{"compound": "wurtzite GaN with Sc on 33.3% of the cation sites, with the dopants filling whole columns along c", "system": "stress-free, Ga32Sc16N48 cell", "method": "PBEsol", "unit-cell parameter a [Å]": 3.299, "c lattice parameter [Å]": 5.194}
{"compound": "gas-phase dissociative ionization e⁻ + InMe(NMe2) → InMe + NMe2⁺ + 2 e⁻", "method": "r²SCAN-D4//ωB97X-D3(BJ)", "remark": "not checked against measurements; a ground state's spin is unsure; the ion is taken intact, though it has a lower isomer", "thermodynamic energy threshold E_thr at 0 K [eV]": 9.67}
{"compound": "gas-phase ion-pair formation e⁻ + SiCpF2 → SiF2⁻ + Cp⁺ + e⁻", "method": "PBE0-D3(BJ)//ωB97X-D3(BJ)", "remark": "not checked against measurements", "thermodynamic energy threshold E_thr at 0 K [eV]": 8.96}
{"compound": "methylated amorphous SiO2 as a model for SiOCH, with 2.8 Si–CH3 nm⁻² and 1.4 OH nm⁻²", "system": "1,2,4-triazole adsorbed, 1.45 nm² supercell", "method": "r²SCAN+rVV10", "remark": "one patch of a glass that a learned potential made; the slab may have a lower form", "change in the cell's dipole moment on adsorption (positive if its positive end points outward) [e Å]": 0.00, "ZPVE contribution to the adsorption energy [eV]": 0.05, "entropy of adsorption in the harmonic approximation at 250 °C and 1 bar [J/(mol K)]": -173}
{"compound": "Cl-covered cubic TaN(100) at a coverage of 1.3 Cl atoms/nm², starting from the clean surface", "system": "0.77 nm² surface cell", "method": "rev-vdW-DF2//r²SCAN+rVV10", "remark": "the starting surface has a lower form", "surface work function [eV]": 4.44, "work function shift with respect to the unmodified surface [eV]": 0.93}
{"compound": "hydroxylated monoclinic ZrO2(-111) with 4.5 bridging OH nm⁻²", "system": "reaction C4H12NSi* + H2O → C4H13NOSi + H* at a full inhibitor layer of bis(dimethylamino)dimethylsilane (bound by SiMe2(NMe2)2 + H* → SiC4H12N* + C2H7N; 2.3 per nm²), surface cell area 1.33 nm², p = 10 Pa", "method": "transition-state theory on ωB97M-V//r²SCAN+rVV10", "remark": "r2SCAN+rVV10 missed its lab check on layers' densities and losses; a higher saddle may lie on the way; with estimated vibrations", "log10(r_net / s⁻¹) per site at 150 °C, competing reactions neglected": -7.7, "log10(r_net / s⁻¹) per site at 250 °C, competing reactions neglected": -4.8, "log10(r_net / s⁻¹) per site at 350 °C, competing reactions neglected": -3.8, "log10(r_net / s⁻¹) per site at 450 °C, competing reactions neglected": -3.3}
{"compound": "CH2CHC on the N/Ti-terminated (100) surface of TiN", "method": "optB88-vdW//rev-vdW-DF2", "remark": "the same calculation in rev-vdW-DF2 missed its lab check", "formation energy w.r.t. CH4(g) + H2(g) [eV]": 4.36}
{"compound": "Al replacing In, plus added H, near the interface of an amorphous HfO2 layer on amorphous In2O3", "system": "3.0 Å into the a-In2O3 from interface 1", "method": "HISS", "remark": "one site in one model; not checked against measurements", "energy released on binding a free H atom, with the defect in charge state +2 both before and after [eV]": 3.53, "energy released on binding a free H atom, with the defect in charge state +1 both before and after [eV]": 5.06, "E_b(H) at E_F = E_V of a-In2O3 (vs. free H atom, E_b > 0 means bound) [eV]": 6.22, "dissociation energy for release of a free H atom, E_F at midgap of a-In2O3 [eV]": 4.74, "E_bind of H (isolated-atom reference, positive = stable against loss of the atom), E_F at the amorphous In2O3 CBM [eV]": 3.47}
{"compound": "Te-I", "system": "substitutional chlorine atom", "method": "r²SCAN+rVV10 with HSE06 band edges", "remark": "this method missed its lab check", "most positive stable charge [e]": 1, "lowest stable charge state q [e]": -1}
{"compound": "SiHCH3 on the (110) surface of tungsten", "method": "rev-vdW-DF2", "remark": "this method missed its lab check; some starts fell apart, so it may be short-lived", "formation energy taking CH4(g), SiH4(g) and H2(g) as reference states [eV]": -1.85}
{"compound": "layer of adsorbed NH3 on Si-terminated C49 TiSi2(021) (lattice parameters a < c < b)", "system": "surface cell area 1.36 nm²", "method": "RPBE//rev-vdW-DF2", "remark": "not checked against measurements; at best metastable in rev-vdW-DF2", "coverage-averaged adsorption energy at 5.2/nm², per adsorbate, negative when stable [eV]": 0.08}
{"compound": "amorphous InGaZnO4 generated with a cooling rate of 270 K/ps", "system": "O atom (bonded to 1 In, 1 Ga and 2 Zn; 3.48 Å from the defect) at interstitial H (charge -1; as a hydroxyl; nearest metals Zn at 2.4 Å, Zn at 2.5 Å, Ga at 2.5 Å, Zn at 2.9 Å and Zn at 3.1 Å)", "method": "r2SCAN", "remark": "not checked against measurements; a learned potential made the glass; metals trap two of the electrons, and in HSE06 such forms are almost never as stable as charge +1; without the cell's charged background, about 0.2 eV higher per unit of positive charge; with the core hole its sign may differ", "initial-state chemical shift of the O 1s binding energy from its mean in the defect-free film [eV]": 0.22, "initial-state oxygen 1s core-electron binding energy minus that of the same atom without the defect [eV]": 0.06}
{"compound": "bare Mo(110)", "system": "reaction Et2S2 → C2H5S* + C2H5S* (Et2S2 = diethyl disulfide), 1.12 nm² cell, gas at 10 Pa", "method": "transition-state theory on r²SCAN+rVV10", "remark": "this method missed its lab check on sticking probabilities; an upper limit; no saddle was found", "log10 γ (γ = reaction probability per collision) at 250 °C": 0.0}
{"compound": "Al2O3 on the cation-terminated (001) face of In0.5Ga0.5As", "system": "Al atom (bonded to 4 O at 1.73 to 1.96 Å; 2.2 Å from the defect's centre; 1.7 Å into the amorphous Al2O3 from the interface) at an O vacancy (charge +2; 3.3 Å into the amorphous Al2O3 from the interface) in a stack", "method": "r²SCAN ΔSCF on HSE06 geometries", "remark": "atoms' shifts narrowly missed their lab check; one small model of the interface; the alloy is an ordered stand-in; the frozen core made Al's shifts 12% off in test molecules", "Al 2p core-electron binding energy shift (ΔCEBE), zeroed at the interior average of the amorphous Al2O3 film without the defect [eV]": 1.20}
{"compound": "amorphous In-Ga-Zn oxide (In:Ga:Zn = 4:2:3)", "system": "Zn atom (neighbours O at 1.98, 2.01, 2.03 and 2.05 Å; nearest metal Zn at 3.14 Å; 2.38 Å from the defect) at interstitial H (charge +1; as a hydroxyl; nearest metals Zn at 2.3 Å, Zn at 2.4 Å, Zn at 2.4 Å, In at 2.5 Å and Ga at 3.0 Å)", "method": "r²SCAN ΔSCF", "remark": "not checked against measurements; a learned potential made the glass; without the cell's charged background, about 0.2 eV higher per unit of positive charge", "Zn 2p core-level shift (CLS) from the mean Zn binding energy in the pristine film [eV]": 0.71}
{"compound": "aqueous conversion of [TeO2F(OH)3]²⁻ (octahedral, singlet) to [TeO3F(OH)]²⁻ (trigonal bipyramidal, singlet)", "system": "balanced with H2O(l)", "method": "r²SCAN-D4/SMD//B3LYP-D4 with no outer waters", "remark": "not checked against measurements", "standard Gibbs energy change at 25 °C [kJ/mol]": 7.3}
{"compound": "N(CH3)2 adsorbed on Al-terminated γ-TiAl(110)", "system": "surface cell area 1.37 nm²", "method": "rev-vdW-DF2", "remark": "not checked against measurements; the surface itself rearranges", "average formation energy ΔE_form per adsorbed species at 6.6 adsorbates/nm², with gaseous CH4, NH3 and H2 as references [eV]": 1.76}
{"compound": "amorphous Ga-Zn mixed oxide with a molar Ga-to-Zn ratio of 2:1", "system": "Ga atom (neighbours O at 1.79, 1.82, 1.86 and 1.88 Å; nearest metal Ga at 3.10 Å; 4.55 Å from the defect) at an O vacancy (charge +1; the missing O was bonded to 2 Ga and 2 Zn; nearest metals Ga at 1.8 Å, Zn at 2.1 Å, Ga at 2.4 Å, Zn at 2.5 Å and Ga at 3.4 Å)", "method": "HSE06 on r²SCAN geometries", "remark": "a learned potential made the glass; this form is never the stable one in HSE06", "s-orbital spin population in the atom's PAW sphere [electrons]": 0.003, "p-projected spin density integrated over the atomic PAW sphere [electrons]": 0.003, "local d spin magnetization in the PAW sphere [electrons]": 0.001}
{"compound": "amorphous 3:1:2 indium-gallium-zinc oxide", "system": "Zn atom (bonded to 4 O; 2.43 Å from the defect) at interstitial H (charge -1; as H on metal; nearest metals In at 1.7 Å, Zn at 2.4 Å, Zn at 2.4 Å, Zn at 2.5 Å and In at 2.8 Å)", "method": "r2SCAN", "remark": "such values missed their lab check; a learned potential made the glass; usually not the lowest form at this charge", "QCC C_Q for Zn-67 [MHz]": 26.4, "asymmetry parameter η of the electric field gradient tensor": 0.11}
{"compound": "non-crystalline ZrO2 layer over a non-crystalline Al2O3 underlayer", "system": "Zr atom (bonded to 1 H at 1.89 Å and 6 O at 2.08 to 2.33 Å; bonded to the added H; 1.6 Å into the amorphous ZrO2 from the interface) at interstitial H (charge -1; 0.3 Å into the amorphous ZrO2 from the interface) in a stack", "method": "r²SCAN ΔSCF on HSE06 geometries", "remark": "atoms' shifts narrowly missed their lab check; one small model of the interface", "Zr 3d core-level shift relative to the same atom in the defect-free structure [eV]": -0.62}
{"compound": "the gas-phase dissociation MoOBr3 → MoOBr2 + Br", "method": "r²SCAN-D4//ωB97X-D3(BJ)", "remark": "not checked against measurements", "dissociation energy at 0 K [eV]": 3.02}
{"compound": "one Pd atom on free-standing graphene with a six-atom hole (one ring)", "method": "r²SCAN+rVV10", "remark": "this method missed its lab check", "E_b at the lowest-energy site, relative to the free atom (positive = bound) [eV]": 6.41, "energy of the Pd atom at its global minimum site, bulk Pd as reference [eV]": -1.97, "energy change from an adatom on the pristine sheet to the most stable site [eV]": -4.89}
{"compound": "P21/c monoclinic phase of Hf0.5Zr0.5O2 with Al dopants on 12.5% of cation sites and Ta co-dopants on 12.5%", "system": "zero external stress, random alloy modelled by one Hf12Zr12Al4Ta4O64 SQS", "method": "r²SCAN+rVV10", "CN_eff(Al)": 5.2, "mean bond length of aluminum atoms [Å]": 1.926, "CN_eff(Hf)": 6.6, "mean bond length of hafnium atoms [Å]": 2.119, "CN_eff(Zr)": 6.5, "mean bond length of zirconium atoms [Å]": 2.121}
{"compound": "short-circuited metal-insulator-metal stack (metal: Mo(110), insulator: wurtzite AlN(0001))", "system": "12 cation planes thick, bcc Mo strained to fit the film, abrupt single-domain model, planes counted from the interface that the polarization points away from", "method": "r²SCAN+rVV10", "remark": "not checked against measurements", "mean Bader charge per cation in cation plane 7 [e]": 2.40, "mean Bader charge per cation in cation plane 8 [e]": 2.40, "mean Bader charge per cation in cation plane 9 [e]": 2.40, "mean Bader charge per cation in cation plane 10 [e]": 2.40, "mean Bader charge per cation in cation plane 11 [e]": 2.39, "mean Bader charge per cation in cation plane 12 [e]": 2.16}